With HISS+SOC, we obtain for an Y2Sc5N7(100) slab (space group C2/m) (10.2-Å-thick slab) (remark: doubtful: it includes the strain energy of another functional's geometry) a surface energy of 1.52 J/m2.
With HSE06, we obtain for La4N2O (space group R-3m) a density of states within about 0.2 eV of the Fermi level of 0.493 states/eV per atom.
Calculations on SnPt2S2Se4 (space group C2/m) with HSE06+D3 yield a mean spacing of the layers of 5.691 Å.
With HSE06, we obtain for In substituting for Mg (next to 4 Mg and 12 Zn) in Mg3TiZn8 (space group P3m1) (1 in 9) a substitution energy of 0.32 eV.
Calculations on a Bi dopant on a Ta site (Bi_Ta) in Ta2GaC MAX phase (space group P63/mmc) (on 1 of 16 sublattice sites) with MS-PBEl (remark: doubtful: it includes the strain energy of another functional's geometry) yield a substitution energy of 5.19 eV.
Calculations on a Sc5GeTe4(100) slab (space group I4/m) (9.1-Å-thick slab) with r2SCAN yield a mean distance to the nearest neighbour of 2.746 Å, a distance between the film's outermost nuclei of 8.699 Å and a shortest distance between two atoms of 2.601 Å.
Calculations on a Sr dopant on a Rb site (Sr_Rb) in RbBaBr3 (space group Pmmn) (on 1 of 6 sublattice sites) with LDA (remark: doubtful) yield a net spin moment of the cell of 0.167 μB and a largest spin moment on one atom of 0.045 μB.
With HSEsol, we obtain for a (110) film of Fe4Ge (about 9 Å thick, with Co for the outermost Fe) a net moment of 2.09 μB/atom.
Calculations on a two-dimensional crystal of InSbTe3 (space group Pnma) (4-layer stack) with HSE06+D3(BJ) yield a calculated band gap of 0.92 eV.
Calculations on a neutral Ba vacancy defect (Vac_Ba) (site 2 of 2) in Ba3Ti2SnO9 (space group P-3m1) (30-atom supercell) with HSE06 yield a calculated widest gap near the Fermi level of 1.852 eV, a calculated gap between filled and empty levels of 0.000 eV, a net spin moment of the cell of 2 μB and a largest spin moment on one atom of 0.546 μB.
With HSE06, we obtain for Li2Mg2BiAs (space group P-4m2) a volume of 22.5 Å³/atom.
With MACE-MPA-0 (machine-learned potential), we obtain for MnFeAu8Zn6 (space group I4/mmm) a shear modulus (Hill average) of 17.38 GPa, a Young's modulus (Hill average) of 49.64 GPa, a highest zone-centre vibration of the computed cell of 181.0 cm⁻¹, an energy of mixing from MnAu4Zn3 and FeAu4Zn3 in the P4/mmm structure of 4.451 meV/atom, a Poisson's ratio (Hill average) of 0.428 and a longitudinal speed of sound in a polycrystal of 3.223 km/s.
With PET-MAD-S 1.6 (machine-learned potential), we obtain for LaHfGe3 (space group P63/mmc) (remark: without LO-TO splitting) a top optical phonon of 282 cm-1.
Calculations on a neutral P interstitial (P_i) in Ba2Pd6SiP (space group R-3m) (30-atom supercell, referenced to the pure elements) with PBEsol yield a defect formation energy of 0.41 eV.
Calculations on Sc6Zr3SO2 (space group C2/m) with r2SCAN yield a mean distance from O to its 6 nearest neighbours of 2.271 Å and a mean distance from S to its 6 nearest neighbours of 2.471 Å.
Calculations on a NiTaO4(100) slab (space group I41md) (9.8-Å-thick slab) with r²SCAN+rVV10 yield a surface energy of 1.15 J/m2.
With r2SCAN, we obtain for a neutral Al interstitial in YGa6AlN8 (space group P-42m) (32-atom cell) a largest spin moment on one atom of 0.164 μB.
Calculations on Ni3Cu2Al3 (space group P-1) with r2SCAN yield a volume of 11.8 Å³/atom.
With r2SCAN, we obtain for a Sb dopant on a Ge site (Sb_Ge) in Sc4Ge2O (space group I4/mmm) (on 1 of 10 sublattice sites) a substitution energy of -0.21 eV.
Calculations on a TlCrOsO6(11-20) slab (space group P312) (5.1-Å-thick slab) with r2SCAN yield an ionization energy of 6.47 eV.
Calculations on HfNb2Pd15Si3 (space group Cmmm) with HSE12 (remark: doubtful: it includes the strain energy of another functional's geometry) yield an energy of mixing from NbPd5Si and HfPd5Si in the P4/mmm structure of 2.618 meV/atom.
With PBEsol+DMFT, we obtain for Hf4V3Fe3W2 (space group R-3m) a calculated band gap of 0.00 eV.
Calculations on a Se dopant on a Br site (Se_Br) in NbOCl2Br (space group C2) (on 1 of 6 sublattice sites) with HSE06+D3(BJ) (remark: doubtful) yield a calculated widest gap near the Fermi level of 1.548 eV.
Calculations on a Cd dopant on an Al site (Cd_Al) (site 3 of 3) in NbIr4Al5 (space group P4/mmm) (on 1 of 20 sublattice sites) with OFR2 yield a density of states within about 0.4 eV of the Fermi level of 0.256 states/eV per atom.